Computed values

Formula; Space group; Case; Method; Remark; Result
Cu2AsSe2S; Cmc21; (010) surface, 11.0 Å film; r²SCAN; -; work function 5.60 eV
cubic Ni₄CuIn; F4̄3m, cubic; neutral O interstitial defect (Oᵢ), 24-atom cell; PBEsol; "not the ground state; doubtful"; density of electronic states g(E) within roughly 0.4 eV on either side of the Fermi level 0.951 states/eV per atom